Calculated properties

We ran r2SCAN+rVV10 with HSE06 band edges on Fd-3m Ca2Ta2O7(100) on P21/c TaON(100) and found that its valence band offset (Ca<sub>2</sub>Ta<sub>2</sub>O<sub>7</sub> relative to TaON) is 1.47 eV and its conduction band offset (Ca<sub>2</sub>Ta<sub>2</sub>O<sub>7</sub> relative to TaON) is 2.10 eV.
When the tetragonal BiOCl (001)/cubic Ge (110) heterointerface, fit 2 is calculated with r2SCAN+rVV10 with HSE06 band edges, the valence band offset (BiOCl relative to Ge) is -3.44 eV and the conduction band offset (BiOCl relative to Ge) is -0.749 eV.
When the monoclinic Y<sub>2</sub>SiO<sub>5</sub> (20-1)/tetragonal AgTaF<sub>6</sub> (110) heterointerface is calculated with r2SCAN+rVV10 with HSE06 band edges, the valence band offset (Y<sub>2</sub>SiO<sub>5</sub> relative to AgTaF<sub>6</sub>) is 0.129 eV and the conduction band offset (Y<sub>2</sub>SiO<sub>5</sub> relative to AgTaF<sub>6</sub>) is 1.49 eV.
We ran r2SCAN+rVV10 with HSE06 band edges on the tetragonal ZrO<sub>2</sub> (101)/hexagonal K<sub>3</sub>Sb (10-10) heterointerface and found that its valence band offset (ZrO<sub>2</sub> relative to K<sub>3</sub>Sb) is -4.02 eV and its conduction band offset (ZrO<sub>2</sub> relative to K<sub>3</sub>Sb) is 0.800 eV.
We ran r2SCAN+rVV10 with HSE06 band edges on the hexagonal LiO (10-10)/cubic MgO (100) heterointerface and found that its valence band offset (LiO relative to MgO) is 0.688 eV and its conduction band offset (LiO relative to MgO) is -1.64 eV.
We ran r2SCAN+rVV10 with HSE06 band edges on the cubic Rb<sub>2</sub>S (111)/cubic CoAl<sub>2</sub>O<sub>4</sub> (111) heterointerface and found that its valence band offset (Rb<sub>2</sub>S relative to CoAl<sub>2</sub>O<sub>4</sub>) is 0.270 eV and its conduction band offset (Rb<sub>2</sub>S relative to CoAl<sub>2</sub>O<sub>4</sub>) is -1.86 eV.
We ran r2SCAN+rVV10 with HSE06 band edges on the cubic CdS (110)/cubic Na<sub>3</sub>OCl (100) heterointerface and found that its valence band offset (CdS relative to Na<sub>3</sub>OCl) is -0.474 eV and its conduction band offset (CdS relative to Na<sub>3</sub>OCl) is -2.02 eV.
When the cubic NaCl (100)/cubic ZnTe (100) heterointerface is calculated with r2SCAN+rVV10 with HSE06 band edges, the valence band offset (NaCl relative to ZnTe) is -3.78 eV and the conduction band offset (NaCl relative to ZnTe) is 0.867 eV.
When the cubic SiC<sub>2</sub>N<sub>4</sub> (100)/monoclinic TaON (11-1) heterointerface is calculated with r2SCAN+rVV10 with HSE06 band edges, the valence band offset (SiC<sub>2</sub>N<sub>4</sub> relative to TaON) is -0.300 eV and the conduction band offset (SiC<sub>2</sub>N<sub>4</sub> relative to TaON) is 2.19 eV.
We ran r2SCAN+rVV10 with HSE06 band edges on the cubic CaSe (100)/hexagonal Na<sub>3</sub>P (0001) heterointerface and found that its valence band offset (CaSe relative to Na<sub>3</sub>P) is -0.982 eV and its conduction band offset (CaSe relative to Na<sub>3</sub>P) is 0.706 eV.
We ran r2SCAN+rVV10 with HSE06 band edges on the cubic CsAu (100)/trigonal Te (10-10) heterointerface and found that its valence band offset (CsAu relative to Te) is -0.750 eV and its conduction band offset (CsAu relative to Te) is -0.0919 eV.
When the orthorhombic SrIn<sub>2</sub>O<sub>4</sub> (001)/tetragonal SnO<sub>2</sub> (110) heterointerface, fit 3 is calculated with r2SCAN+rVV10 with HSE06 band edges, the valence band offset (SrIn<sub>2</sub>O<sub>4</sub> relative to SnO<sub>2</sub>) is 0.229 eV and the conduction band offset (SrIn<sub>2</sub>O<sub>4</sub> relative to SnO<sub>2</sub>) is 0.864 eV.
We ran r2SCAN+rVV10 with HSE06 band edges on Pm-3m SrTiO3(110) on F-43m CuBr(110) and found that its valence band offset (SrTiO<sub>3</sub> relative to CuBr) is -2.12 eV and its conduction band offset (SrTiO<sub>3</sub> relative to CuBr) is -0.975 eV.
When the tetragonal Pb<sub>2</sub>ZrTiO<sub>6</sub> (110) [perovskite (100)]/monoclinic As<sub>2</sub>Se<sub>3</sub> (010) heterointerface is calculated with r2SCAN+rVV10 with HSE06 band edges, the valence band offset (Pb<sub>2</sub>ZrTiO<sub>6</sub> relative to As<sub>2</sub>Se<sub>3</sub>) is 0.0471 eV.
When the tetragonal InGaAs<sub>2</sub> (100) [zincblende (110)]/cubic AlSb (100) heterointerface is calculated with r2SCAN+rVV10 with HSE06 band edges, the valence band offset (InGaAs<sub>2</sub> relative to AlSb) is -0.216 eV and the conduction band offset (InGaAs<sub>2</sub> relative to AlSb) is -1.21 eV.
When the rhombohedral RbPrSe<sub>2</sub> (0001)/rhombohedral Sb<sub>2</sub>Te<sub>3</sub> (0001) heterointerface is calculated with r2SCAN+rVV10 with HSE06 band edges (remark: 4f levels left out), the valence band offset (RbPrSe<sub>2</sub> relative to Sb<sub>2</sub>Te<sub>3</sub>) is 0.457 eV and the conduction band offset (RbPrSe<sub>2</sub> relative to Sb<sub>2</sub>Te<sub>3</sub>) is 2.76 eV.